HSE12s run on Pd3Pt2Fe4 (C2/m) finished: N(E) within ~0.2 eV of EF = 0.324 states/eV per atom, spin polarization near the Fermi level = -36.07 %, largest on-site spin moment = 3.616 Bohr magnetons
r2SCAN+SOC run on HfPd2Ag (P4/mmm), (110) surface, 7.2 Å film (remark: doubtful) finished: N(E) within ~0.2 eV of EF = 0.424 states/eV per atom
r2SCAN run on Ga2Au2HfBa (P-6m2), (11-20) face, film thickness 4.4 Å finished: N(E) within ~0.2 eV of EF = 0.638 states/eV per atom
r2SCAN run on LaRhIn2 (Cmcm), (001) surface, 7.9 Å film finished: N(E) within ~0.2 eV of EF = 0.640 states/eV per atom
vdW-DF3-opt2 run on Ir4BaSi4 (I4/m), (001) face, film thickness 8.2 Å finished: N(E) within ~0.2 eV of EF = 0.501 states/eV per atom
PBEsol run on ZnNiCoZr (F-43m), (110) face, film thickness 8.5 Å finished: N(E) within ~0.2 eV of EF = 0.699 states/eV per atom
optB88-vdW run on PdY2Ge2 (P4/mbm), (100) face, film thickness 10.1 Å finished: N(E) within ~0.2 eV of EF = 0.595 states/eV per atom
r2SCAN+SOC run on Ba2ZnAl (R3m), (11-20) surface, 8.9 Å film finished: N(E) within ~0.2 eV of EF = 1.086 states/eV per atom
HSE06 run on Sn2Ti2Sc2O (I4/mmm), (100) face, film thickness 6.2 Å finished: N(E) within ~0.2 eV of EF = 0.756 states/eV per atom
r2SCAN run on SnNbHf (I4/mmm), (100) face, film thickness 4.0 Å finished: N(E) within ~0.2 eV of EF = 1.255 states/eV per atom
HSE06 run on PtCo4 (I4/m), (110) face, film thickness 4.0 Å finished: N(E) within ~0.2 eV of EF = 0.257 states/eV per atom, spin polarization near the Fermi level = -20.32 %, largest on-site spin moment = 2.154 Bohr magnetons
HSE06 run on TaPt2Pd (Pmmn), (001) surface, 14.5 Å film finished: N(E) within ~0.2 eV of EF = 0.337 states/eV per atom
r2SCAN run on Co2NiCu2 (I4mm), (110) surface, 6.9 Å film finished: N(E) within ~0.2 eV of EF = 0.793 states/eV per atom, spin polarization near the Fermi level = -66.59 %, largest on-site spin moment = 2.041 Bohr magnetons
LDA run on CuPdBaSb2 (P4/nmm), (100) face, film thickness 9.3 Å finished: N(E) within ~0.2 eV of EF = 0.448 states/eV per atom
SOGGA run on Cr2W, slab model of the (10-10) surface, thickness of about 8 Å, with substitution of the outermost Cr by Mo finished: N(E) within ~0.2 eV of EF = 1.202 states/eV per atom
vdW-DF-cx run on Heusler HfNi2Al (Fm-3m), (110) surface, 10.6 Å film finished: N(E) within ~0.2 eV of EF = 0.616 states/eV per atom
SG4 run on Ga2MoTi3 (Cmmm) finished: N(E) within ~0.2 eV of EF = 0.421 states/eV per atom
HSE06 run on Ru2CoCuAl4 (P4mm), (110) surface, 6.3 Å film finished: N(E) within ~0.2 eV of EF = 0.329 states/eV per atom, spin polarization near the Fermi level = 8.13 %, largest on-site spin moment = 1.522 Bohr magnetons
LDA run on Al2IrTi, slab model of the (100) surface, thickness ≈ 8 Å finished: N(E) within ~0.2 eV of EF = 0.520 states/eV per atom
HISS run on PdTaTiHf (P4mm), (110) face, film thickness 9.1 Å finished: N(E) within ~0.2 eV of EF = 0.717 states/eV per atom
TM run on GaPt3 (I4/mcm), (101) face, film thickness 6.7 Å finished: N(E) within ~0.2 eV of EF = 0.848 states/eV per atom
r2SCAN run on CuFe2Zr3, slab model of the (110) surface, thickness of about 9 Å, with substitution of the outermost Cu by Au finished: N(E) within ~0.2 eV of EF = 0.713 states/eV per atom
r2SCAN run on PdPt3Hf2 (P4mm) finished: N(E) within ~0.2 eV of EF = 0.520 states/eV per atom
PBEsol run on ZnAgYLa (P4mm), (110) face, film thickness 10.2 Å finished: N(E) within ~0.2 eV of EF = 1.101 states/eV per atom
r2SCAN+rVV10 run on Sn4Co3 (R-3m), (10-11) face, film thickness 10.3 Å finished: N(E) within ~0.2 eV of EF = 0.885 states/eV per atom
PBEsol run on IrTe5 (C2/m) finished: N(E) within ~0.2 eV of EF = 0.461 states/eV per atom
r2SCAN run on Ni6Sc2B (Fm-3m), (111) face, film thickness 17.3 Å finished: N(E) within ~0.2 eV of EF = 0.476 states/eV per atom
r2SCAN run on PdFeYSi2 (I-4m2), (100) face, film thickness 9.9 Å (remark: doubtful) finished: N(E) within ~0.2 eV of EF = 0.576 states/eV per atom, spin polarization near the Fermi level = -6.68 %, largest on-site spin moment = 2.384 Bohr magnetons
optB86b-vdW run on ScYGe2 (Pmc2_1), (110) face, film thickness 9.4 Å finished: N(E) within ~0.2 eV of EF = 0.488 states/eV per atom
r2SCAN+D3(BJ) run on RbO2 (C2/c) finished: N(E) within ~0.2 eV of EF = 1.647 states/eV per atom
r2SCAN+rVV10 run on Y3Co2Ni (P4/mmm) finished: N(E) within ~0.2 eV of EF = 0.406 states/eV per atom, spin polarization near the Fermi level = 32.32 %, largest on-site spin moment = 1.319 Bohr magnetons
r2SCAN run on Al2FeSc (P4/mmm), (110) face, film thickness 8.3 Å finished: N(E) within ~0.2 eV of EF = 0.653 states/eV per atom, spin polarization near the Fermi level = -9.88 %, largest on-site spin moment = 2.546 Bohr magnetons